{"formula": "MeOH adsorbed on β-Si3N4(0001) with 6.0 Si-H and 6.0 NH per nm²", "case": "molecularly adsorbed at 0.67 per nm²", "xc": "r²SCAN+rVV10", "Bader charge on the adsorbate (net, positive for electron loss) [e]": -0.02, "vacuum level shift ΔE_vac due to adsorption [eV]": -0.06}
{"formula": "an extra Sn atom in amorphous SiBCN with 8% H", "case": "mean over cells' lowest sites", "xc": "HSE06 on r²SCAN geometries", "remark": "not checked against measurements; the glass is a bond-switching model; the guest binds to a flaw of the glass in some cells; a charge between them is left out, as it didn't stay on the guest", "(2+/4+) thermodynamic transition level above the valence band edge [eV]": 0.08, "(0/2+) thermodynamic transition level above the valence band edge [eV]": 1.08}
{"formula": "distorted, bare (100) slab of cubic TaN", "case": "surface Ta atom (bonded to 5 N, and to I of the adsorbate; 0.6 Å below the adsorbate-free surface's top heavy atom; one of 2 alike) beside reacted HI (split into I (on Ta) and H (on Ta)), θ = 0.65 nm⁻²", "xc": "r²SCAN on r²SCAN+rVV10 geometries", "remark": "the thin slab distorts; the surface is metastable, as it has a lower form; other products may be lower", "Q_Bader of Ta (ground state) [e]": 1.79, "net Bader charge of the core-ionized tantalum atom, core-hole charge included [e]": 1.30}
{"formula": "solution-phase hydrolysis, assisted by acetic acid, of the Si-N bond of Si(OH)3-N(SiH3)2 as a cluster model of silicon nitride", "case": "with 3 extra explicit water molecules and 1 M etchant, via an associative route", "xc": "ωB97M-V/SMD//B3LYP-D4", "remark": "this method missed its lab check", "ΔEel(separated reactants → reactant complex) [kJ/mol]": -53.3, "ΔE_elec of TS1 (Si-O formation) vs. separated reactants [kJ/mol]": 4.8, "adduct-intermediate electronic energy measured from the reactants at infinite separation [kJ/mol]": -17.7, "electronic energy of the second transition state (Si–N bond breaking with hydrogen transfer) with respect to the isolated reactants [kJ/mol]": -17.5, "electronic energy of the product complex relative to the isolated reactants [kJ/mol]": -69.3}